ωB97M-V//r²SCAN+rVV10 predicts that the reaction Ru(C6H6)(chd·H)* + H2 → RuH(C6H6)* + chd·H2 on a-HfO2 (6.7 OH/nm²) bearing O-Ru(C6H6)(chd·H)* formed by O-H* + Ru(C6H6)(chd) → O-Ru(C6H6)(chd·H)* (lateral cell area: 1.19 nm²) (remark: not checked against measurements; one patch of a glass that a learned potential made) has an annealed-surface reaction energy, separated reactants to separated products of -0.31 eV.